RuCp2 adsorbed on bare wurtzite ZnO(10-10) (undissociated, 0.75 molecules/nm²) was studied in rev-vdW-DF2//r²SCAN+rVV10 (remark: not checked against measurements), where its Ead (negative values indicate attraction to the surface) equals -0.83 eV.
Within LAK + Boltzmann transport with a constant mean free path, tetragonal CaAl₄ (space group I4/mmm) (r²SCAN geometry) (remark: the same calculation in r2SCAN missed its lab check; the mean Hall coefficient's sign depends on the scattering that is assumed; so anisotropic that a polycrystal's value can lie far from the mean) is found to have a low-field ordinary Hall constant at 295 K for a field applied along the a direction (positive if hole-like) of -3.76 ×10⁻¹⁰ m³/C, an initial slope dρ_H/dB of the ordinary Hall resistivity at 295 K for B ∥ c (negative if electron-like) of -1.12 ×10⁻¹⁰ m³/C and an orientationally averaged weak-field ordinary Hall coefficient at 295 K of -2.88 ×10⁻¹⁰ m³/C.
Al(CH₃)₃F_ads on molybdenum (321) was studied in r²SCAN+rVV10//rev-vdW-DF2 (remark: the same calculation in rev-vdW-DF2 missed its lab check; a bond is so stretched that an adsorbate may be little more than its pieces), where its formation energy relative to Al(s), CH₄(g), HF(g) and H₂(g) equals -1.86 eV.
cubic W (space group Im3̄m) (under [110] uniaxial compressive stress) was studied in RPBE, where its compressive Cauchy stress at a compressive strain of 0.8% equals 3.00 GPa, its compressive Cauchy stress at a compressive strain of 2% equals 7.58 GPa, its compressive Cauchy stress at a compressive strain of 4% equals 15.5 GPa, its compressive Cauchy stress at a compressive strain of 6% equals 23.0 GPa, its compressive Cauchy stress at a compressive strain of 8% equals 30.1 GPa and its compressive Cauchy stress at a compressive strain of 10% equals 35.0 GPa.
Within RPBE//rev-vdW-DF2, loss of one H atom from adsorbed AlH₂(CH₃) to the surface, forming AlH(CH₃)* and H*, on Al-terminated Al₃Ta(110) (remark: the top lies below the separated reactants or products) is found to have a reaction barrier measured from the adsorbed reactant of 0.64 eV and a transition-state energy referenced to the vapor-phase reactant of -1.06 eV.
Within LAK on r²SCAN geometries, a Ga atom (neighbours O at 1.81, 1.84, 1.93 and 2.15 Å; H at 1.72 Å; nearest metal Ga at 2.80 Å; 1.72 Å from the defect) at an O vacancy holding two H (charge +2; as one H on metal and a hydroxyl; the missing O was bonded to 4 Ga; nearest metals Ga at 1.8 Å, Ga at 2.0 Å, Ga at 2.2 Å, Ga at 2.2 Å and Ga at 3.3 Å) in amorphous indium gallium oxide with an atomic In:Ga ratio of 1:2 (remark: such values missed their lab check; a learned potential made the glass) is found to have a ⁷¹Ga quadrupolar coupling constant C_Q of -26.0 MHz and a quadrupolar asymmetry parameter ηQ of 0.53.
Within ωB97X-D3(BJ), the gas-phase reaction Al(CH3CH(CH3)O)(CH3)2 + HOSiH2OSiH2OH → Al(OSiH2OSiH2OH)(CH3CH(CH3)O)(CH3) + CH4 (second reactant: a molecular model of a pair of neighbouring silanols; surface modeled: silica) (remark: the new group bends back onto the metal, which a surface may not allow) is found to have a molar reaction entropy ΔrS at T = 298 K and p = 1 bar of -96.2 J/(mol K) and a ΔZPE of reaction of 6.3 kJ/mol.
HF/GaAs(100)-(2×2), As dimers with one H apiece (undissociated, 0.78 molecules/nm²) was studied in rev-vdW-DF2//r²SCAN+rVV10 (remark: not checked against measurements), where its Ead (negative values indicate attraction to the surface) equals -0.26 eV.
Within r²SCAN ΔSCF on r²SCAN+rVV10 geometries, a Si atom (bonded to 3 H and N) of intact adsorbed SiH3(NiPr2) on bare Ru(0001) (coverage 0.99 per nm²) (remark: not checked against measurements; at best metastable, as a reacted form is lower; the hole is probably overscreened in this small cell; a charge-transfer final state, so the main line may lie higher) is found to have a Si 2p3/2 binding energy shift relative to Si bonded to 3 H and N in gas-phase SiH₃(NiPr₂), with the work function of the adsorbate-free surface added of -0.33 eV and a final-state (screening) part of the Si 2p3/2 shift (relative to Si bonded to 3 H and N in gaseous SiH3(NiPr2), after adding the adsorbate-free surface's work function) of -1.54 eV.
Within HSE06 on r²SCAN geometries, an In atom (bonded to 5 O; to 6 O without the defect; 2.27 Å from the defect) at an O vacancy (charge +2; the missing O was bonded to 3 In; nearest metals In at 2.3 Å, In at 2.6 Å, In at 2.7 Å, Ga at 2.8 Å and Ga at 3.1 Å) in melt-quenched amorphous InGaZnO₄ (quench rate 3 K/ps) (remark: such values missed their lab check, which had only other elements; a learned potential made the glass; the sign means little, as η is near 1) is found to have a C_Q (e²qQ/h) of ¹¹⁵In of -243 MHz.
the Σ21 (4-21)[11-2] symmetric tilt grain boundary in fcc Ir was studied in LAK + Landauer transport (remark: the same calculation in r2SCAN missed its lab check), where its areal resistance equals 0.632 fΩ m², its mean electron reflectivity equals 55.8 % and its areal Landauer conductance equals 0.8831 ×10¹⁵ S/m².
A Cl atom (bonded to Hf) of intact adsorbed HfCl4 on bare Cu(111) (coverage 1.14 per nm²) was studied in r²SCAN+rVV10, where its bond length d(Cl-Hf) equals 2.33 angstrom and its z − z(top heavy atom of the adsorbate-free surface) equals 3.6 angstrom.